Relaxed structures from a DFT study of LiF (Fm-3m); in tension along [110]

They can include metastable forms, forms that only their symmetry keeps from distorting, and reference structures, such as a clean host or a free molecule. Many lattices were held, and may come from another functional.

The crystal (LiF), relaxed in r2SCAN with its tensile strain held at 1% and its other strains free:
{"group": "Immm", "cell": {"a": 2.819, "b": 2.849, "c": 3.976}, "sites": [["F", "2c", 0, 0, 0.5], ["Li", "2a", 0, 0, 0]]}

The crystal (LiF), relaxed in r2SCAN with its tensile strain held at 2.5% and its other strains free:
{"group": "Immm", "cell": {"a": 2.817, "b": 2.891, "c": 3.956}, "sites": [["F", "2c", 0, 0, 0.5], ["Li", "2a", 0, 0, 0]]}

The crystal (LiF), relaxed in r2SCAN with its tensile strain held at 5% and its other strains free:
{"group": "Immm", "cell": {"a": 2.814, "b": 2.962, "c": 3.924}, "sites": [["F", "2c", 0, 0, 0.5], ["Li", "2a", 0, 0, 0]]}

The crystal (LiF), relaxed in r2SCAN with its tensile strain held at 7.5% and its other strains free:
{"group": "Immm", "cell": {"a": 2.813, "b": 3.033, "c": 3.893}, "sites": [["F", "2c", 0, 0, 0.5], ["Li", "2a", 0, 0, 0]]}

The crystal (LiF), relaxed in r2SCAN with its tensile strain held at 10% and its other strains free:
{"group": "Immm", "cell": {"a": 2.815, "b": 3.103, "c": 3.864}, "sites": [["F", "2c", 0, 0, 0.5], ["Li", "2a", 0, 0, 0]]}

The crystal (LiF), relaxed in r2SCAN with its tensile strain held at 12.5% and its other strains free:
{"group": "Immm", "cell": {"a": 2.821, "b": 3.174, "c": 3.837}, "sites": [["F", "2c", 0, 0, 0.5], ["Li", "2a", 0, 0, 0]]}

The crystal (LiF), relaxed in r2SCAN with its tensile strain held at 15% and its other strains free:
{"group": "Immm", "cell": {"a": 2.826, "b": 3.244, "c": 3.811}, "sites": [["F", "2c", 0, 0, 0.5], ["Li", "2a", 0, 0, 0]]}

The crystal (LiF), relaxed in r2SCAN with its tensile strain held at 17.5% and its other strains free:
{"group": "Immm", "cell": {"a": 2.834, "b": 3.315, "c": 3.785}, "sites": [["F", "2c", 0, 0, 0.5], ["Li", "2a", 0, 0, 0]]}

The crystal (LiF), relaxed in r2SCAN with its tensile strain held at 20% and its other strains free:
{"group": "Immm", "cell": {"a": 2.845, "b": 3.385, "c": 3.759}, "sites": [["F", "2c", 0, 0, 0.5], ["Li", "2a", 0, 0, 0]]}

The crystal (LiF), relaxed in r2SCAN with its tensile strain held at 22.5% and its other strains free:
{"group": "Immm", "cell": {"a": 2.854, "b": 3.456, "c": 3.737}, "sites": [["F", "2c", 0, 0, 0.5], ["Li", "2a", 0, 0, 0]]}

The crystal (LiF), relaxed in r2SCAN with its tensile strain held at 27.5% and its other strains free:
{"group": "Immm", "cell": {"a": 2.885, "b": 3.597, "c": 3.693}, "sites": [["F", "2c", 0, 0, 0.5], ["Li", "2a", 0, 0, 0]]}

The crystal (LiF), relaxed in r2SCAN with its tensile strain held at 30% and its other strains free:
{"group": "Immm", "cell": {"a": 2.891, "b": 3.667, "c": 3.674}, "sites": [["F", "2c", 0, 0, 0.5], ["Li", "2a", 0, 0, 0]]}

The crystal (LiF), relaxed in r2SCAN with its tensile strain held at 32.5% and its other strains free:
{"group": "Immm", "cell": {"a": 2.902, "b": 3.657, "c": 3.738}, "sites": [["F", "2d", 0, 0.5, 0], ["Li", "2a", 0, 0, 0]]}

The crystal (LiF), relaxed in r2SCAN with its tensile strain held at 35% and its other strains free:
{"group": "Immm", "cell": {"a": 2.918, "b": 3.641, "c": 3.808}, "sites": [["F", "2d", 0, 0.5, 0], ["Li", "2a", 0, 0, 0]]}

The crystal (LiF), relaxed in r2SCAN with its tensile strain held at 25% and its other strains free:
{"group": "Immm", "cell": {"a": 2.865, "b": 3.526, "c": 3.715}, "sites": [["F", "2c", 0, 0, 0.5], ["Li", "2a", 0, 0, 0]]}

The crystal (LiF), relaxed in PBEsol with its tensile strain held at 1% and its other strains free:
{"group": "Immm", "cell": {"a": 2.832, "b": 2.863, "c": 3.996}, "sites": [["F", "2c", 0, 0, 0.5], ["Li", "2a", 0, 0, 0]]}

The crystal (LiF), relaxed in PBEsol with its tensile strain held at 2.5% and its other strains free:
{"group": "Immm", "cell": {"a": 2.831, "b": 2.905, "c": 3.975}, "sites": [["F", "2c", 0, 0, 0.5], ["Li", "2a", 0, 0, 0]]}

The crystal (LiF), relaxed in PBEsol with its tensile strain held at 5% and its other strains free:
{"group": "Immm", "cell": {"a": 2.83, "b": 2.976, "c": 3.942}, "sites": [["F", "2c", 0, 0, 0.5], ["Li", "2a", 0, 0, 0]]}

The crystal (LiF), relaxed in PBEsol with its tensile strain held at 7.5% and its other strains free:
{"group": "Immm", "cell": {"a": 2.833, "b": 3.047, "c": 3.907}, "sites": [["F", "2c", 0, 0, 0.5], ["Li", "2a", 0, 0, 0]]}

The crystal (LiF), relaxed in PBEsol with its tensile strain held at 10% and its other strains free:
{"group": "Immm", "cell": {"a": 2.836, "b": 3.118, "c": 3.876}, "sites": [["F", "2c", 0, 0, 0.5], ["Li", "2a", 0, 0, 0]]}

The crystal (LiF), relaxed in PBEsol with its tensile strain held at 12.5% and its other strains free:
{"group": "Immm", "cell": {"a": 2.842, "b": 3.189, "c": 3.843}, "sites": [["F", "2c", 0, 0, 0.5], ["Li", "2a", 0, 0, 0]]}

The crystal (LiF), relaxed in PBEsol with its tensile strain held at 15% and its other strains free:
{"group": "Immm", "cell": {"a": 2.85, "b": 3.26, "c": 3.813}, "sites": [["F", "2c", 0, 0, 0.5], ["Li", "2a", 0, 0, 0]]}

The crystal (LiF), relaxed in PBEsol with its tensile strain held at 17.5% and its other strains free:
{"group": "Immm", "cell": {"a": 2.859, "b": 3.33, "c": 3.784}, "sites": [["F", "2c", 0, 0, 0.5], ["Li", "2a", 0, 0, 0]]}

The crystal (LiF), relaxed in PBEsol with its tensile strain held at 20% and its other strains free:
{"group": "Immm", "cell": {"a": 2.868, "b": 3.401, "c": 3.762}, "sites": [["F", "2c", 0, 0, 0.5], ["Li", "2a", 0, 0, 0]]}

The crystal (LiF), relaxed in PBEsol with its tensile strain held at 22.5% and its other strains free:
{"group": "Immm", "cell": {"a": 2.881, "b": 3.472, "c": 3.734}, "sites": [["F", "2c", 0, 0, 0.5], ["Li", "2a", 0, 0, 0]]}

The crystal (LiF), relaxed in PBEsol with its tensile strain held at 30% and its other strains free:
{"group": "Immm", "cell": {"a": 2.921, "b": 3.672, "c": 3.685}, "sites": [["F", "2d", 0, 0.5, 0], ["Li", "2a", 0, 0, 0]]}

The crystal (LiF), relaxed in PBEsol with its tensile strain held at 32.5% and its other strains free:
{"group": "Immm", "cell": {"a": 2.937, "b": 3.653, "c": 3.756}, "sites": [["F", "2d", 0, 0.5, 0], ["Li", "2a", 0, 0, 0]]}

The crystal (LiF), relaxed in PBEsol with its tensile strain held at 25% and its other strains free:
{"group": "Immm", "cell": {"a": 2.893, "b": 3.543, "c": 3.712}, "sites": [["F", "2c", 0, 0, 0.5], ["Li", "2a", 0, 0, 0]]}

The crystal (LiF), relaxed in PBEsol with its tensile strain held at 27.5% and its other strains free:
{"group": "Immm", "cell": {"a": 2.906, "b": 3.614, "c": 3.69}, "sites": [["F", "2c", 0, 0, 0.5], ["Li", "2a", 0, 0, 0]]}

The crystal (LiF), relaxed in RPBE with its tensile strain held at 1% and its other strains free:
{"group": "Immm", "cell": {"a": 2.938, "b": 2.965, "c": 4.131}, "sites": [["F", "2c", 0, 0, 0.5], ["Li", "2a", 0, 0, 0]]}

The crystal (LiF), relaxed in RPBE with its tensile strain held at 2.5% and its other strains free:
{"group": "Immm", "cell": {"a": 2.945, "b": 3.009, "c": 4.098}, "sites": [["F", "2c", 0, 0, 0.5], ["Li", "2a", 0, 0, 0]]}

The crystal (LiF), relaxed in RPBE with its tensile strain held at 5% and its other strains free:
{"group": "Immm", "cell": {"a": 2.957, "b": 3.082, "c": 4.048}, "sites": [["F", "2c", 0, 0, 0.5], ["Li", "2a", 0, 0, 0]]}

The crystal (LiF), relaxed in RPBE with its tensile strain held at 7.5% and its other strains free:
{"group": "Immm", "cell": {"a": 2.97, "b": 3.156, "c": 4.001}, "sites": [["F", "2c", 0, 0, 0.5], ["Li", "2a", 0, 0, 0]]}

The crystal (LiF), relaxed in RPBE with its tensile strain held at 10% and its other strains free:
{"group": "Immm", "cell": {"a": 2.986, "b": 3.229, "c": 3.959}, "sites": [["F", "2c", 0, 0, 0.5], ["Li", "2a", 0, 0, 0]]}

The crystal (LiF), relaxed in RPBE with its tensile strain held at 12.5% and its other strains free:
{"group": "Immm", "cell": {"a": 3.003, "b": 3.303, "c": 3.917}, "sites": [["F", "2c", 0, 0, 0.5], ["Li", "2a", 0, 0, 0]]}

The crystal (LiF), relaxed in RPBE with its tensile strain held at 15% and its other strains free:
{"group": "Immm", "cell": {"a": 3.022, "b": 3.376, "c": 3.882}, "sites": [["F", "2c", 0, 0, 0.5], ["Li", "2a", 0, 0, 0]]}

The crystal (LiF), relaxed in RPBE with its tensile strain held at 17.5% and its other strains free:
{"group": "Immm", "cell": {"a": 3.042, "b": 3.449, "c": 3.849}, "sites": [["F", "2c", 0, 0, 0.5], ["Li", "2a", 0, 0, 0]]}

The crystal (LiF), relaxed in RPBE with its tensile strain held at 20% and its other strains free:
{"group": "Immm", "cell": {"a": 3.064, "b": 3.523, "c": 3.818}, "sites": [["F", "2c", 0, 0, 0.5], ["Li", "2a", 0, 0, 0]]}

The crystal (LiF), relaxed in RPBE with its tensile strain held at 25% and its other strains free:
{"group": "Immm", "cell": {"a": 3.113, "b": 3.67, "c": 3.763}, "sites": [["F", "2c", 0, 0, 0.5], ["Li", "2a", 0, 0, 0]]}

The crystal (LiF), relaxed in RPBE with its tensile strain held at 27.5% and its other strains free:
{"group": "Immm", "cell": {"a": 3.14, "b": 3.738, "c": 3.743}, "sites": [["F", "2d", 0, 0.5, 0], ["Li", "2a", 0, 0, 0]]}

The crystal (LiF), relaxed in RPBE with its tensile strain held at 22.5% and its other strains free:
{"group": "Immm", "cell": {"a": 3.088, "b": 3.596, "c": 3.789}, "sites": [["F", "2c", 0, 0, 0.5], ["Li", "2a", 0, 0, 0]]}
